Computed values

NaTlBr₄ (No. 14)
functional: r2SCAN+rVV10
enthalpy of formation: -1.0 eV atom⁻¹

SrBeSi5 (P21/c)
functional: DFT-r2SCAN
enthalpy of formation: -0.1 eV atom⁻¹

CdCr₂SeS₃ (No. 44)
functional: DFT-r2SCAN
enthalpy of formation: -1.0 eV atom⁻¹

Mn₄BiAs₂ (No. 194)
functional: DFT-r2SCAN
enthalpy of formation: -0.3 eV atom⁻¹

NiMnTi₂N₄ (No. 13)
functional: DFT-r2SCAN
enthalpy of formation: -1.0 eV atom⁻¹

CaCr₂Bi₂ (No. 11)
functional: DFT-r2SCAN
enthalpy of formation: -0.3 eV atom⁻¹

LiV₂S₄ (No. 216)
functional: r2SCAN+rVV10
enthalpy of formation: -1.2 eV atom⁻¹

Sc₅Pt₂ (No. 15)
functional: DFT-r2SCAN
enthalpy of formation: -0.9 eV atom⁻¹

PAt₃O₄ (No. 60)
functional: r2SCAN+rVV10
enthalpy of formation: -1.0 eV atom⁻¹

ThScFe₂C₂ (No. 115)
functional: DFT-r2SCAN
enthalpy of formation: -0.3 eV atom⁻¹

W₂B (No. 141)
functional: DFT-r2SCAN
enthalpy of formation: -0.2 eV atom⁻¹
experimental value: W2B (I4/mcm): formation enthalpy -87 kJ/mol (single crystal)

Mg₃MnV₂O₆ (No. 10)
functional: r2SCAN+U
enthalpy of formation: -2.6 eV atom⁻¹

SrGa₂BiAs (No. 12)
functional: r2SCAN+rVV10
enthalpy of formation: -0.6 eV atom⁻¹

MgPdBi₂ (No. 31)
functional: r2SCAN+rVV10
enthalpy of formation: -0.3 eV atom⁻¹

WTc₂Si (No. 225)
functional: DFT-r2SCAN
enthalpy of formation: -0.3 eV atom⁻¹

BiAsS3 (P21/c)
functional: r2SCAN+rVV10
enthalpy of formation: -0.3 eV atom⁻¹